DFT results

Compound	Symmetry	System	Method	Median phonon mean free path for heat conduction [nm]	κ-weighted median phonon speed [km s⁻¹]	τ_median of heat-conducting phonons [ps]
Cr8GaZn3S16	R3m	at 300 kelvin	DFT (r2SCAN)	190	3.3	40
ZnCu2GeTe2S2	Fmm2	at 300 kelvin	DFT (r2SCAN)	84	2.1	38
PtFeSbO6	P-31c	at 300 kelvin	r2SCAN+U	55	3.0	16
Pt2AlCrO8	Immm	at 300 K	DFT (r2SCAN)	110	3.8	27
SnIn2O5	Cmcm	at 300 kelvin	DFT (r2SCAN)	53	3.0	15
WCoBa2O6	Fm-3m	at 600 kelvin	r2SCAN+U	10	2.6	4.0
CoSbS3	Pnma	at 300 kelvin	DFT (r2SCAN)	13	2.3	6.2
Cu3AsSe2S2	C2	at 300 kelvin	DFT (r2SCAN)	96	2.4	30
Sn2Mn	I4/mcm	at 300 kelvin	DFT (r2SCAN)	29	1.9	11
GeSiAsP	P3m1	at 600 kelvin	r2SCAN+rVV10	87	2.9	30
O3-CrLiO2	-	at 600 kelvin	r2SCAN+U	6.0	4.7	1.2
VLa3O6	Cmc2_1	at 300 kelvin	r2SCAN+U	36	2.6	11
NbGaSr2O6	C2/m	at 300 kelvin	DFT (r2SCAN)	3.6	3.1	1.4
RbCr5Se8	C2/m	at 600 K	DFT (r2SCAN)	5.3	1.9	3.0
IrSiSe	P2_1/c	at 300 kelvin	DFT (r2SCAN)	160	2.8	55
YSc3B4O12	P-1	at 600 kelvin	DFT (r2SCAN)	9.5	3.7	2.2
CmCl3	P6_3/m	at 600 kelvin	DFT (r2SCAN)	9.0	1.8	4.0
rutile ZnF2	P4_2/mnm	at 300 kelvin	DFT (r2SCAN)	12	2.7	4.0
TiMnSr2O6	Fm-3m	at 600 kelvin	r2SCAN+U	2.4	4.1	0.65
IrMgBiO6	P-31c	at 600 kelvin	DFT (r2SCAN)	13	2.3	4.7
Sn4Pd	Ccce	at 300 kelvin	DFT (r2SCAN)	29	1.6	16
TiSr6O8	Fm-3m	at 300 kelvin	DFT (r2SCAN)	38	3.2	10
Al2GaN3	Cc	at 300 kelvin	DFT (r2SCAN)	410	5.5	69
HfLa2CaO6	P2_1/c	at 300 kelvin	DFT (r2SCAN)	33	2.9	11